First-principles data

crystal, system, method, remark, resonance frequency for phonon scattering [THz]
4H-SiC, "Cl on the C site, 4H polytype, hexagonal (h) C site, charge +3", r²SCAN + T-matrix, not checked against measurements; the defect's scattering is probably a little low; a weak resonance can come from the cell's size, 6.7